DFT-r2SCAN run on CoSrGe₂ (R3̄m, rhombohedral) finished: mean Bader basin volume (Sr) = 19.5 Å³, mean Bader basin volume (Co) = 16.2 Å³, mean Bader basin volume (Ge) = 22.4 Å³
DFT-r2SCAN run on Zr6NiZn2 (P-62m) finished: mean Bader basin volume (Zr) = 18.8 Å³, mean Bader basin volume (Ni) = 20.6 Å³, mean Bader basin volume (Zn) = 22.3 Å³
DFT-r2SCAN run on Al₂Co (Fd3̄m, cubic) finished: mean Bader basin volume (Co) = 24.3 Å³, mean Bader basin volume (Al) = 7.4 Å³
DFT-r2SCAN run on AgPd₁₂Cr₃ (P4/mmm, tetragonal) finished: mean Bader basin volume (Cr) = 10.7 Å³, mean Bader basin volume (Pd) = 16.0 Å³, mean Bader basin volume (Ag) = 15.0 Å³
r2SCAN+rVV10 run on Nb2PdSe4S2 (C2/m) finished: mean Bader basin volume (Pd) = 17.8 Å³, mean Bader basin volume (Nb) = 12.6 Å³, mean Bader basin volume (Se) = 25.4 Å³, mean Bader basin volume (S) = 23.0 Å³
DFT-r2SCAN run on MnCaOSe (Pnma, orthorhombic) finished: mean Bader basin volume (Ca) = 13.3 Å³, mean Bader basin volume (Mn) = 13.6 Å³, mean Bader basin volume (O) = 16.1 Å³, mean Bader basin volume (Se) = 35.0 Å³
r2SCAN+U run on Pu₃NiRb₂O₁₂ (P1̄, triclinic) finished: mean Bader basin volume (Rb) = 30.6 Å³, mean Bader basin volume (Ni) = 8.4 Å³, mean Bader basin volume (Pu) = 13.6 Å³, mean Bader basin volume (O) = 15.9 Å³
r2SCAN+rVV10 run on MoW₂S₆ (P3m1, trigonal) finished: mean Bader basin volume (W) = 12.7 Å³, mean Bader basin volume (Mo) = 12.3 Å³, mean Bader basin volume (S) = 21.7 Å³
DFT-r2SCAN run on RaBr₂F₈ (I4̄, tetragonal) finished: mean Bader basin volume (Ra) = 27.4 Å³, mean Bader basin volume (Br) = 19.0 Å³, mean Bader basin volume (F) = 15.6 Å³
DFT-r2SCAN run on Ta₃S₄ (P6₃/m, hexagonal) finished: mean Bader basin volume (Ta) = 13.2 Å³, mean Bader basin volume (S) = 21.9 Å³
DFT-r2SCAN run on La3Ni4Zn4 (Immm) finished: mean Bader basin volume (La) = 21.5 Å³, mean Bader basin volume (Ni) = 17.9 Å³, mean Bader basin volume (Zn) = 16.4 Å³
r2SCAN+rVV10 run on GaCuI₂Br₂ (P1, triclinic) finished: mean Bader basin volume (Cu) = 16.2 Å³, mean Bader basin volume (Ga) = 14.2 Å³, mean Bader basin volume (I) = 43.7 Å³, mean Bader basin volume (Br) = 36.5 Å³
r2SCAN+rVV10 run on C₁₂H₈N₂O₄S₂ (C2/c, monoclinic) finished: mean Bader basin volume (C) = 10.2 Å³, mean Bader basin volume (H) = 5.8 Å³, mean Bader basin volume (O) = 16.1 Å³, mean Bader basin volume (N) = 7.2 Å³, mean Bader basin volume (S) = 24.3 Å³
r2SCAN+U run on CuRaP₂O₇ (P1̄, triclinic) finished: mean Bader basin volume (Ra) = 27.2 Å³, mean Bader basin volume (Cu) = 10.5 Å³, mean Bader basin volume (P) = 2.8 Å³, mean Bader basin volume (O) = 15.1 Å³
DFT-r2SCAN run on Ga₃CoY₃Ge₂ (P6̄2m, hexagonal) finished: mean Bader basin volume (Y) = 15.6 Å³, mean Bader basin volume (Co) = 16.7 Å³, mean Bader basin volume (Ga) = 18.6 Å³, mean Bader basin volume (Ge) = 26.1 Å³
r2SCAN+rVV10 run on C4H4CuN2O4Re (P21/c) finished: mean Bader basin volume (Cu) = 12.8 Å³, mean Bader basin volume (Re) = 11.7 Å³, mean Bader basin volume (C) = 10.0 Å³, mean Bader basin volume (O) = 17.2 Å³, mean Bader basin volume (N) = 12.9 Å³, mean Bader basin volume (H) = 5.3 Å³
DFT-r2SCAN run on MnLi₂SiS₄ (I4̄, tetragonal) finished: mean Bader basin volume (Li) = 3.7 Å³, mean Bader basin volume (Mn) = 14.2 Å³, mean Bader basin volume (Si) = 5.8 Å³, mean Bader basin volume (S) = 33.2 Å³
DFT-r2SCAN run on LuRhZn4 (F-43m) finished: mean Bader basin volume (Lu) = 13.8 Å³, mean Bader basin volume (Rh) = 20.9 Å³, mean Bader basin volume (Zn) = 13.7 Å³
DFT-r2SCAN run on MnHf₄ (I4/m, tetragonal) finished: mean Bader basin volume (Hf) = 19.6 Å³, mean Bader basin volume (Mn) = 19.7 Å³
DFT-r2SCAN run on Ru₄CrNb₅ (P4/mmm, tetragonal) finished: mean Bader basin volume (Nb) = 13.8 Å³, mean Bader basin volume (Cr) = 13.2 Å³, mean Bader basin volume (Ru) = 18.5 Å³
r2SCAN+rVV10 run on C₈H₆N₂O₃ (P2₁/c, monoclinic) finished: mean Bader basin volume (C) = 8.7 Å³, mean Bader basin volume (H) = 4.2 Å³, mean Bader basin volume (O) = 16.4 Å³, mean Bader basin volume (N) = 13.6 Å³
DFT-r2SCAN run on BaCu2P4 (Fddd) finished: mean Bader basin volume (Ba) = 24.8 Å³, mean Bader basin volume (Cu) = 13.9 Å³, mean Bader basin volume (P) = 19.7 Å³
DFT-r2SCAN run on Zn₂Au₂Zr (Cmcm, orthorhombic) finished: mean Bader basin volume (Zr) = 13.6 Å³, mean Bader basin volume (Au) = 21.9 Å³, mean Bader basin volume (Zn) = 14.1 Å³
DFT-r2SCAN run on Sc3CuIn2 (P4/mmm) finished: mean Bader basin volume (Sc) = 12.9 Å³, mean Bader basin volume (Cu) = 23.1 Å³, mean Bader basin volume (In) = 30.8 Å³
r2SCAN+rVV10 run on Ga₂S₃ (Cmc2₁, orthorhombic) finished: mean Bader basin volume (Ga) = 11.4 Å³, mean Bader basin volume (S) = 25.7 Å³
DFT-r2SCAN run on CuSc₆P₂ (P6̄2m, hexagonal) finished: mean Bader basin volume (Sc) = 13.6 Å³, mean Bader basin volume (Cu) = 31.4 Å³, mean Bader basin volume (P) = 30.1 Å³
DFT-r2SCAN run on Ir₂Mg₂Ge₃ (C2/m, monoclinic) finished: mean Bader basin volume (Mg) = 6.1 Å³, mean Bader basin volume (Ir) = 26.3 Å³, mean Bader basin volume (Ge) = 17.6 Å³
DFT-r2SCAN run on Sn₃PdSr (I4mm, tetragonal) finished: mean Bader basin volume (Sr) = 21.0 Å³, mean Bader basin volume (Pd) = 24.9 Å³, mean Bader basin volume (Sn) = 28.6 Å³
DFT-r2SCAN run on AuPd₈Si₂ (P1, triclinic) finished: mean Bader basin volume (Pd) = 15.9 Å³, mean Bader basin volume (Au) = 18.4 Å³, mean Bader basin volume (Si) = 10.2 Å³
r2SCAN+rVV10 run on SbAsS3 (Pnma) finished: mean Bader basin volume (Sb) = 22.8 Å³, mean Bader basin volume (As) = 16.5 Å³, mean Bader basin volume (S) = 26.3 Å³
DFT-r2SCAN run on TiNi14Si (P4/mmm) finished: mean Bader basin volume (Ti) = 8.6 Å³, mean Bader basin volume (Ni) = 10.8 Å³, mean Bader basin volume (Si) = 11.1 Å³
DFT-r2SCAN run on Zn₉Ti₂La (R3̄m, rhombohedral) finished: mean Bader basin volume (La) = 21.4 Å³, mean Bader basin volume (Ti) = 13.6 Å³, mean Bader basin volume (Zn) = 16.2 Å³